Calculated properties

C4H3Cl2NS (space group P2_1/c, #14), at 1.5 GPa; TASK; average electron effective mass 2.13 m0
carbon disulphide (space group P4_2/mnm, #136), at 2 GPa; HLE16 (remark: doubtful); average electron effective mass 2.12 m0
HP1-SiS2 (space group P21/c), -1.2% uniaxial strain along [001]; vdW-DF-C09; average electron effective mass 0.51 m0
Al4Te3Se3 (space group Cm); TASK (remark: doubtful); average electron effective mass 0.49 m0
FeC4O4 (space group Ibam), on the lattice of RuC4O4; r²SCAN+rVV10 (remark: doubtful); average electron effective mass 8.58 m0
AlGa3N3P (space group R3m, #160); r2SCAN meta-GGA; average electron effective mass 0.19 m0
ordered Mg0.5Cd0.5S0.75Se0.25 (space group Cmm2, #35); DFT (PBEsol); average electron effective mass 0.18 m0
tristrontium tungstate (space group C2/m, #12), +2% biaxial strain in the (010) plane, other dimensions held; MVS; average electron effective mass 1.01 m0
mercuric selenide (space group Pnma, #62); rev-vdW-DF2; average electron effective mass 0.25 m0 [lab value: HgSe (F-43m): electron mass 0.03 m_e (density-of-states)]
AlNa2H5 (space group P4/mmm, #123), +3.6% biaxial strain in the (110) plane, other dimensions held; r2SCAN meta-GGA; average electron effective mass 0.45 m0
C5FeO5 (space group C2/c, #15); SOGGA; average electron effective mass 4.91 m0
wurtzite BP (space group P63mc); DFT (PBEsol); average electron effective mass 0.34 m0 [lab value: BP (zincblende, F-43m): electron mass 0.67 m_e (300 K)]